Formula  Space group  Case  Functional  Remark  Result  lab value
Rb₂TeCl₄Br₂  I4/mmm, no. 139  +1.6% axial strain along [110] at fixed cross-section  PBEsol+D3  -  calculated VBM–CBM gap 2.28 eV  -
Ti2Co3Ag2  R3m  -  vdW-DF-cx  -  density of states within about 0.2 eV of the Fermi energy 1.207 states/eV per atom; spin polarisation near the Fermi level -25.45 %; maximum spin magnetic moment on a single atom 1.813 Bohr magnetons  -
Fe2PtCoNi4  P4/mmm  -  DFT-PBEsol  -  net spin moment 1.28 μB/atom  -
NaSr₂Ca₂B₃N₆  Fmmm, no. 69  -  rev-vdW-DF2  -  average electron effective mass 0.38 m₀  -
La₂VNiO₆  R3̄, no. 148  -  MS-B86bl  not the ground state  net spin moment 0.30 μB/atom  -
Hf₂S₃  C2/m, no. 12  -  r2SCAN+D3(BJ)  -  enthalpy of formation -1.87 eV/atom  -
TaFePd₄  Cmmm, no. 65  -  DFT-HSE06  doubtful: it includes the strain energy of another functional's geometry  enthalpy of formation -0.42 eV/atom  -
Hf₂Zn₃Al₃  Pmmm, no. 47  -  DFT (LDA)  -  calculated VBM–CBM gap 0.00 eV  -
Ag2SnSe3  Cmc21  -  DFT-r2SCAN  doubtful: the gap is so narrow that the bands may be crossed or inverted  calculated VBM–CBM gap 0.08 eV  Ag2SnSe3 (phase not stated): band gap 0.81 eV (293 K, photoelectric measurements)
delafossite copper(I) aluminate  R3̄m, no. 166  +1% [11̄00] uniaxial strain  DFT-HSE06  -  lattice constant a 2.872 Å; c-axis length 16.93 Å; crystal density 5.079 g/cm^3; avg. NN distance rNN 1.875 Å; d_min(O–first shell) 1.864 Å; longest O bond length in the first coordination shell 1.920 Å  unstrained CuAlO2 (delafossite, R-3m): a = 2.86, c = 16.95 Å; unstrained CuAlO2 (rhombohedral, R-3m): density 5.104 g/cm³ (X-ray)
4H-GeC  P63mc  -4.5% uniaxial strain along [0001]  r2SCAN+D3(BJ)-ATM  -  average electron effective mass 0.33 m₀  -
Ba₅Hf₄O₁₃  I4/mmm, no. 139  -1% [001] uniaxial strain  DFT-r2SCAN  -  average strain perpendicular to the loading direction 0.210 %  -